Calculated properties

DFT-HSE06 gives orthorhombic Si₂(CN₂)N₂ in Aea2, #41 a total magnetic moment per atom of 0.00 μ_B/atom.
DFT-PBEsol gives tetragonal InTe in I4/mcm, #140 a total magnetic moment per atom of 0.00 μ_B/atom.
r2SCAN+rVV10 predicts that trigonal VTe₂ in P-3m1, #164 has a total magnetic moment per atom of 0.00 μ_B/atom.
DFT-r2SCAN gives Ca2Pd2Ge in Fdd2 a total magnetic moment per atom of 0.00 μ_B/atom.
DFT-r2SCAN predicts that Ti2MoPd in P4/mmm has a total magnetic moment per atom of 0.00 μ_B/atom.
DFT-r2SCAN gives tetragonal Zn₅SeS₄ in I-4, #82 a total magnetic moment per atom of 0.00 μ_B/atom.
DFT-r2SCAN gives orthorhombic BaAg₄Ge₂ in Cmmm, #65 a total magnetic moment per atom of 0.00 μ_B/atom.
r2SCAN+rVV10 gives orthorhombic HfSe₅ in Cmcm, #63 a total magnetic moment per atom of 0.00 μ_B/atom.
DFT-r2SCAN gives orthorhombic TiV₆Mo₅ in Cmmm, #65 (remark: the magnetic order is undecided) a total magnetic moment per atom of 0.13 μ_B/atom.
r2SCAN+rVV10 predicts that cubic Zr₃AlO in Pm-3m, #221 (remark: the magnetic order is undecided) has a total magnetic moment per atom of 0.15 μ_B/atom.
DFT-r2SCAN gives orthorhombic KSc₂F₇ in Cmmm, #65 a total magnetic moment per atom of 0.00 μ_B/atom.
DFT-r2SCAN gives Ga2O3 in Pbcn a total magnetic moment per atom of 0.00 μ_B/atom.